With DFT-r2SCAN, we obtain for the orthorhombic ZnMg$_4$Se$_5$ (110) surface in Cmc2$_1$, no. 36 a surface energy σ of 0.47 J m-2.
Calculations on orthorhombic TiScNaO$_4$ in Pmc2$_1$, no. 26 with r2SCAN+rVV10 yield a formation enthalpy of -3.31 eV per atom.
With DFT-r2SCAN, we obtain for the monoclinic ZrHf$_2$N (11-1) surface in C2/c, no. 15 a surface energy σ of 2.13 J m-2.
With r2SCAN+D4, we obtain for hexagonal Sc$_2$O$_2$S (scandium oxysulfide) in P6$_3$/mmc, no. 194 a bulk modulus of 154 GPa.
Calculations on cubic NiTmSb in F-43m, no. 216 with r2SCAN+rVV10 yield a density ρ of 9.61 g/cm^3 and a ΔE vs. competing phases of -120 meV per atom.
Calculations on NdSb in Fm-3m with DFT-r2SCAN yield a density ρ of 6.74 g/cm^3 and a Fermi-level density of states of 0.112 per eV per atom.
With DFT-r2SCAN, we obtain for SrCa2As2 in P-3m1 a density ρ of 3.45 g/cm^3, a ΔE vs. competing phases of -34 meV per atom and a cohesive energy of the solid of 3.74 eV per atom.
Calculations on cubic Fe$_3$CuSr$_4$O$_{12}$ in Im-3m, no. 229 with a search for hops corrected in HSE06 (with a learned potential, which alone relaxed some or all structures) (remark: here with no correction for the supercell's size) yield an O vacancy migration barrier along the lowest-energy path (HSE06) of 0.36 eV.
Calculations on orthorhombic HfAg$_2$Rb$_2$S$_4$ in C222, no. 21 with DD-r2SCANH with spin-orbit coupling yield a DD-r2SCANH minimum direct gap minus fundamental gap of 0.52 eV.
With DFT-r2SCAN, we obtain for orthorhombic ThGe$_2$ (thorium digermanide) in Cmmm, no. 65 a formation enthalpy of -0.68 eV per atom.
With r2SCAN0, we obtain for tetragonal CuCa$_{11}$Sr$_4$O$_{16}$ in I4/mmm, no. 139 a formation enthalpy of -2.92 eV per atom.
Calculations on trigonal Co$_2$Si$_3$ in P-3m1, no. 164 with DFT-r2SCAN yield a magnetization M of 0.00 μ_B/atom.
With r2SCAN+U+rVV10, we obtain for the (001) surface of MnMoSeO6 in P21212 an ionization potential of 7.86 eV.
Calculations on the L21 AlMnCo$_2$ (110) surface with DFT-r2SCAN yield a meta-GGA (r2SCAN) adsorption energy for *F of -1.174 eV.
With DFT-r2SCAN, we obtain for trigonal SnCs$_2$Sb$_2$S$_6$ in P-3, no. 147 a magnetization M of 0.00 μ_B/atom.
Calculations on NiAs-type IrSn in P63/mmc with DFT-r2SCAN yield a bulk modulus of 173 GPa.